When the water-solvated [IrCl3(H2O)3] complex (S = 0 state in an octahedral environment) is calculated with B3LYP-D4/C-PCM with no outer waters, the shortest iridium–chlorine bond length is 2.344 Å, the longest Ir–Cl bond length is 2.383 Å, the r_min(Ir–O_water) is 2.077 Å and the longest Ir–O(H2O) bond is 2.128 Å.